Simulation summary

monoclinic MnCoB8 [No. 10], (001) in-plane biaxial strain of +3% by PW91 => magnetic moment 0.11 μB per atom
monoclinic Li2GaVO4 [No. 12] by DFT-PBEsol => formation energy -2.14 eV per atom
BaSrCrO3 [Imm2] by DFT-PBEsol (remark: not the ground state) => density 5.699 g/cm³, mean distance to the nearest neighbour 2.173 Å, lattice constant a 3.781 Å, lattice constant b 3.841 Å, lattice constant c 13.04 Å, mean distance from the Cr site to its 4 nearest neighbours 1.950 Å
hexagonal ScVPSb [No. 186], 5 GPa by DFT-PBE => computed band gap 0.00 eV
NiCu7 [C2/m] by PET-OMat-S (machine-learned potential) => lowest optical phonon at the zone centre (negative if imaginary) 119.1 cm⁻¹
wurtzite-stannite copper cadmium germanium sulfide [No. 31] by PBE+D3(BJ)+U => computed band gap 0.97 eV; vs observed: band gap 2.05 eV (orthorhombic)
orthorhombic Sn2GeSi [No. 25], under uniaxial strain of -2.25% in the [100] direction by DFT-PBE => computed band gap 0.00 eV
rhombohedral Ge3Si3N8 [No. 146], (0001) in-plane biaxial strain of -3% by DFT-PBE => electron effective mass 0.38 electron masses
monoclinic SbTaBr8 [No. 10] by PBE+D3(BJ) (remark: doubtful) => hole mass (harmonic mean over directions) 0.860 m_e
KRbSn2O3 [R-3m], +0.8% biaxial strain in the (0001) plane by DFT (LDA) => lattice constant a 5.996 Å, lattice constant c 14.24 Å, density 4.608 g/cm³, mean distance to the nearest neighbour 2.302 Å, shortest distance from K to its first shell of neighbours 2.998 Å, longest distance from K to its first shell of neighbours 2.998 Å
trigonal sulfur (S) [No. 154] by DFT-r2SCAN (remark: doubtful: it relaxed to a cell whose proportions differ from the given one's by over 8%) => lowest optical phonon at the zone centre (negative if imaginary) 93.58 cm⁻¹
orthorhombic Sc3TaO7 [No. 20] by DFT-PBEsol => volume 11.6 Å³ per atom
Al4HfZrC5 [R3m] by DFT-PBE (remark: without LO-TO splitting) => highest zone-center phonon 774 cm⁻¹
cubic TlPbBr3 [No. 221] by DFT-PBEsol => lowest optical phonon at the zone centre (negative if imaginary) -49.63 cm⁻¹, birefringence (extraordinary less ordinary index) 0.000
Ga4PN3 [P-43m] by DFT-PBEsol (remark: doubtful) => Vickers hardness (empirical estimate) 11.63 GPa, longitudinal speed of sound in a polycrystal 6.743 km/s, transverse speed of sound in a polycrystal 3.749 km/s, elastic Debye temperature 524.2 K
tetragonal TaNb2Ru3 [No. 123], (100) in-plane biaxial strain of -1.2% by PW91 => density of states within about 0.2 eV of the Fermi level 1.032 states/eV per atom